With TPSS, we obtain for In2KCSb [P4mm] (remark: doubtful) a DOS within ~0.2 eV of EF of 0.293 states/eV per atom.
Calculations on L11 PdPt (-3% (0001) biaxial strain, out-of-plane dimension fixed) with PBEsol yield a DOS within ~0.2 eV of EF of 1.663 states/eV per atom, a mean Fermi speed of 3.790 10⁵ m/s, a strain energy of 52.76 meV per atom and a direction-averaged in-plane stress σip (positive for tension) of -21.08 GPa.
With rev-vdW-DF2, we obtain for PbSiSb2 [R3m] (at a pressure of 4 GPa) (remark: doubtful: the k-mesh, or the interpolation on it, may be too coarse) a DOS within ~0.2 eV of EF of 0.404 states/eV per atom.
With LDA, we obtain for PdPtSi2 [Pmn21] (under uniaxial strain of -2% in the [100] direction) a DOS within ~0.2 eV of EF of 0.233 states/eV per atom, a strain energy of 2.476 meV per atom and a uniaxial stress (tension positive) of -2.711 GPa.
With optB88-vdW, we obtain for CrB-type YbSi [Cmcm] a DOS within ~0.2 eV of EF of 0.399 states/eV per atom and a mean Fermi speed of 4.162 10⁵ m/s.
With PBE, we obtain for PdCoFe2 [P4/mmm] (-0.5% (001) biaxial strain) a DOS within ~0.2 eV of EF of 0.766 states/eV per atom, a mean Fermi speed of 3.275 10⁵ m/s, a DOS spin polarization near EF of -62.31 % and a largest local magnetic moment (spin contribution) of 2.816 μB.
Calculations on CuO [P42/mmc] (+1% biaxial strain in the (001) plane) with LDA yield a DOS within ~0.2 eV of EF of 0.550 states/eV per atom, a mean Fermi speed of 3.025 10⁵ m/s, a strain energy of 1.123 meV per atom and a direction-averaged in-plane stress σip (positive for tension) of 2.093 GPa.
With PBEsol, we obtain for WNbSi4 [Amm2] a DOS within ~0.2 eV of EF of 0.594 states/eV per atom.
With PBE, we obtain for Ge8SiC [Imm2] (+1.12% shear, axes [100] and [010]) a DOS within ~0.2 eV of EF of 0.106 states/eV per atom, a strain energy of 0.319 meV per atom and a shear stress of 0.434 GPa.
Calculations on Al2FeCrGe2 [P-4m2] (+2% (100) biaxial strain) with PBEsol yield a DOS within ~0.2 eV of EF of 0.467 states/eV per atom, a DOS spin polarization near EF of -33.63 %, a largest local magnetic moment (spin contribution) of 1.849 μB, a strain energy of 8.766 meV per atom and a direction-averaged in-plane stress σip (positive for tension) of 4.767 GPa.
Calculations on Pt3NiTe4 [R3m] with PBE yield a DOS within ~0.2 eV of EF of 0.496 states/eV per atom.
With r²SCAN+SOC, we obtain for MgPd [Pm-3m] (fixed PdAl cell) a DOS within ~0.2 eV of EF of 0.414 states/eV per atom and a mean Fermi speed of 8.038 10⁵ m/s.
With SCAN, we obtain for Sr2ZrNbO6 [Pmm2] (on the lattice of Sr2ZrPbO6) a DOS within ~0.2 eV of EF of 0.260 states/eV per atom.
With r²SCAN+rVV10, we obtain for Co2RhRu [Cmmm] (+1.6% (001) biaxial strain, out-of-plane dimension fixed) a DOS within ~0.2 eV of EF of 0.947 states/eV per atom, a mean Fermi speed of 3.479 10⁵ m/s, a DOS spin polarization near EF of -23.93 % and a largest local magnetic moment (spin contribution) of 2.118 μB.
Calculations on ordered TaAs0.5P0.5 [Imm2] (-1% (001) biaxial strain) with rSCAN yield a DOS within ~0.2 eV of EF of 0.119 states/eV per atom, a strain energy of 4.125 meV per atom and a direction-averaged in-plane stress σip (positive for tension) of -3.910 GPa.
Calculations on NbTiCN [R3m] with LAK yield a DOS within ~0.2 eV of EF of 0.322 states/eV per atom and a mean Fermi speed of 6.654 10⁵ m/s.
Calculations on Ni2CoSi6 [Immm] with PBE yield a DOS within ~0.2 eV of EF of 0.147 states/eV per atom.
With PBE, we obtain for Ga2Ca [R-3m] a DOS within ~0.2 eV of EF of 0.503 states/eV per atom and a mean Fermi speed of 6.784 10⁵ m/s.
Calculations on ordered Hf0.5Ti0.5Se2 [P-3m1] with PBE+D3(BJ) yield a DOS within ~0.2 eV of EF of 0.200 states/eV per atom.
With PBE+D3(BJ), we obtain for GaAuSSe [Cm] (+1% (001) biaxial strain) (remark: doubtful) a DOS within ~0.2 eV of EF of 0.233 states/eV per atom.
Calculations on WC-type vanadium mononitride with WC (remark: doubtful) yield a DOS within ~0.2 eV of EF of 0.148 states/eV per atom.
Calculations on hexagonal close-packed cadmium metal with PW91 yield a DOS within ~0.2 eV of EF of 0.343 states/eV per atom, a free-carrier plasma energy averaged over all directions of 8.291 eV, an in-plane Drude plasma frequency of 8.136 eV, a c-axis unscreened plasma energy of 8.593 eV, a direction-averaged resistivity scaling figure of merit (ρ0λ) of 10.01 10⁻¹⁶ Ω m² and a ρλ perpendicular to the c-axis of 10.01 10⁻¹⁶ Ω m².
With r2SCAN, we obtain for ordered Ge0.75Sn0.25 [P63mc] (remark: doubtful) a DOS within ~0.2 eV of EF of 0.032 states/eV per atom.
Calculations on Hf2ZrMoN4 [P3m1] (at 5 GPa) with RPBE yield a DOS within ~0.2 eV of EF of 0.389 states/eV per atom.